crystal & space group & case & expt. & theory & remark & vacuum work function [eV] \\
\hline
TiMo2 & Fmmm & (010) surface, 9.1 Å film & - & PBE & - & 4.53 \\
WC-type molybdenum monophosphide & - & (11$\bar{2}$0) surface, 8.0 Å film & - & LDA & - & 4.78 \\
MoNiSi & F$\bar{4}$3m & (110) surface, 9.9 Å film & - & AM05 & - & 4.45 \\
rutile VO2 & P42/mnm & (001) surface, 4.2 Å film & VO2 (P21/c): work function = 4.81 eV & vdW-DF-cx & - & 4.62 \\
TiPtSi & Pnma & (010) surface, 7.6 Å film & - & HSE06 & - & 4.63 \\
ZnSiTe$_3$ & R3m & atomically thin sheet, 3 layers & - & WC & doubtful & 4.66 \\
ordered Sn$_{0.5}$Ge$_{0.5}$Se$_2$ & P2/m & atomically thin sheet, 2 layers & - & LDA & doubtful & 5.96 \\
IrCoGeSi & P2$_1$ & (001) surface, 14.3 Å film & - & PBE & - & 4.49 \\
CoAl$_3$ & Pm$\bar{3}$m & (111) surface, 13.0 Å film & - & PBE & - & 4.27 \\
Ti2CoAl3 & P4mm & (110) surface, 4.1 Å film & - & PBEsol & - & 4.11 \\
PdZn & R$\bar{3}$m & (11$\bar{2}$0) surface, 8.5 Å film & - & LDA & - & 4.87 \\
NiCuAl & P3m1 & (11-20) surface, 6.7 Å film & - & PBE & - & 4.43 \\
CoCu & P$\bar{3}$m1 & (10$\bar{1}$0) surface, 4.4 Å film & - & PBE & - & 4.70 \\
KCO$_2$ & Pbam & (010) surface, 11.1 Å film & - & PBEsol & - & 3.94 \\
PtPdSi$_2$ & Pmc2$_1$ & (010) surface, 18.0 Å film & - & r²SCAN & - & 4.78 \\
CaAu$_2$Cd & - & (110) thin film, about 7 Å thick, with Ag for the outermost Ca & - & r²SCAN & doubtful & 4.39 \\
NiFe & - & (001) film, about 9 Å thick ({10-10} on the underlying hexagonal axes), with Ru for the outermost Fe & - & PBEsol & - & 5.03 \\
MnP-type nickel monosilicide & - & (001) surface, 11.0 Å film & NiSi (Pnma): work function = 4.82 eV & PBE & - & 4.50 \\
ordered W$_{0.5}$Mo$_{0.5}$Si$_2$ & Cmmm & (100) surface, 11.2 Å film & - & PBEsol & - & 4.32 \\
MgAg3 & - & (111) film, about 7 Å thick, with Pb for the outermost Mg & - & PBEsol & doubtful & 4.19 \\
WRuO$_4$ & Cmmm & (100) surface, 3.4 Å film & - & PW91 & - & 6.02 \\
MnFeNi & I4mm & (110) surface, 6.9 Å film & - & r2SCAN+rVV10 & not the ground state; doubtful & 4.49 \\
B20 chromium monosilicide & - & (001) surface, 4.5 Å film & CrSi (P213): work function = 3.47 eV (298 K) & PBEsol & - & 4.66 \\
TiSSe & - & atomically thin sheet & - & PBEsol & doubtful & 5.51 \\